At the transition-state theory on rev-vdW-DF2//r2SCAN+rVV10 level, H2 adsorbed on OH-terminated amorphous HfO2 (6.7 groups/nm²) bearing Ru(dmbd)(CO)2* formed from Ru(dmbd)(CO)3 by CO elimination (lateral cell area 1.19 nm², under 10 Pa of gas) (remark: not checked against measurements; one patch of a glass that a learned potential made; the precursor's own reaction is doubtful) shows a log10(equilibrium coverage) of the molecularly adsorbed species at 250 °C, as a fraction of sites and with reactions neglected of -7.9.
According to transition-state theory on HSE06-D3(BJ)//r2SCAN+rVV10, MoO2Cl2 adsorbed on a full inhibitor layer of benzotriazole (bound by benzotriazole + OH* → C6H4N3* + H2O; 2.1 per nm²) on amorphous SiO2 surface with an OH density of 4.1 nm⁻² (lateral cell area 1.45 nm², under 10 Pa of gas) (remark: not checked against measurements; one patch of a glass that a learned potential made; the slab has a lower form; with estimated vibrations) has a log10(equilibrium coverage) of the molecularly adsorbed species at 400 °C, as a fraction of sites and with reactions neglected of -4.1.
At the transition-state theory on rev-vdW-DF2//r2SCAN+rVV10 level, bis(ethylcyclopentadienyl)ruthenium adsorbed on a full inhibitor layer of hexafluoroacetylacetone (enol) (bound by Hhfac + NH2* → C5HO2F6* + NH3; 1.7 per nm²), less one molecule per cell, on amorphous Si3N4 film surface with NH2 and NH site densities of 4.3 and 4.3 nm⁻², respectively (lateral cell area 1.16 nm², under 10 Pa of gas) (remark: not checked against measurements; one patch of a glass that a learned potential made; the slab has a lower form; with estimated vibrations) shows a log10(equilibrium coverage) of the molecularly adsorbed species at 250 °C, as a fraction of sites and with reactions neglected of -4.8.
At the transition-state theory on optB88-vdW//r2SCAN+rVV10 level, (3-aminopropyl)triethoxysilane adsorbed on clean TiN (100) facet (lateral cell area 1.16 nm², under 10 Pa of gas) (remark: not checked against measurements; crowded by its periodic images) shows a log10(equilibrium coverage) of the molecularly adsorbed species at 250 °C, as a fraction of sites and with reactions neglected of 0.0.
According to transition-state theory on rev-vdW-DF2//r2SCAN+rVV10, bis(ethylcyclopentadienyl)ruthenium adsorbed on a full inhibitor layer of butylamine (bound by BuNH2 → C4H10N* + ½ H2; 2.5 per nm²) on clean Ru(0001) (lateral cell area 1.57 nm², under 10 Pa of gas) (remark: not checked against measurements; with estimated vibrations) has a log10(equilibrium coverage) of the molecularly adsorbed species at 250 °C, as a fraction of sites and with reactions neglected of -7.9.
According to transition-state theory on r2SCAN+rVV10, MoO2Cl2 adsorbed on a full inhibitor layer of butanethiol (bound by BuSH + OH* → C4H9S* + H2O; 4.1 per nm²) on amorphous MoO3 with 4.1 OH per nm² (a model of molybdenum's native oxide) (1.46 nm² cell, gas at 10 Pa) (remark: not checked against measurements; one patch of a glass that a learned potential made; with estimated vibrations) has a log10(equilibrium coverage) of the molecularly adsorbed species at 400 °C, as a fraction of sites and with reactions neglected of -8.8.
According to transition-state theory on r2SCAN+rVV10, HfCl4 adsorbed on a full inhibitor layer of hexanethiol (bound by HexSH → C6H13S* + ½ H2; 6.1 per nm²), less one molecule per cell, on clean Cu(111) (lateral cell area 1.48 nm², under 10 Pa of gas) (remark: not checked against measurements; with estimated vibrations) has a log10(equilibrium coverage) of the molecularly adsorbed species at 250 °C, as a fraction of sites and with reactions neglected of -8.8.
At the transition-state theory on r2SCAN+rVV10 level, WCl5 adsorbed on a full inhibitor layer of butanethiol (bound by BuSH → C4H9* + S* + ½ H2; 2.7 per nm²), less one molecule per cell, on clean W(110) (lateral cell area 1.48 nm², under 10 Pa of gas) (remark: not checked against measurements; with estimated vibrations) shows a log10(equilibrium coverage) of the molecularly adsorbed species at 400 °C, as a fraction of sites and with reactions neglected of 0.0.
At the transition-state theory on ωB97M-V//r2SCAN+rVV10 level, (dimethylamino)trimethylsilane adsorbed on amorphous Al2O3 with 7.2 F per nm² (1.11 nm² cell, gas at 10 Pa) (remark: not checked against measurements; one patch of a glass that a learned potential made; the slab has a lower form) shows a log10(equilibrium coverage) of the molecularly adsorbed species at 250 °C, as a fraction of sites and with reactions neglected of 0.0.
At the transition-state theory on optB88-vdW//r2SCAN+rVV10 level, acetic acid adsorbed on hydroxylated m-ZrO2(-111) surface (4.5 bridging OH/nm²) (lateral cell area 1.33 nm², under 10 Pa of gas) (remark: not checked against measurements; includes a rearrangement of the surface) shows a log10(equilibrium coverage) of the molecularly adsorbed species at 250 °C, as a fraction of sites and with reactions neglected of 0.0.